Q: What does SevenNet-0 (machine-learned potential) give for Nb1 Se5 Te1 Ti2 (No. 8) (remark: doubtful: it includes the strain energy of another functional's geometry)?
A: The energy of mixing from NbTi2Te6 and NbTi2Se6 in the C2/m structure is -14.82 meV/atom.

Q: What does MS-PBEl give for NbTi2Te2Se4 (C2/m) (remark: doubtful: it includes the strain energy of another functional's geometry)?
A: The energy of mixing from NbTi2Te6 and NbTi2Se6 in the C2/m structure is 4.024 meV/atom.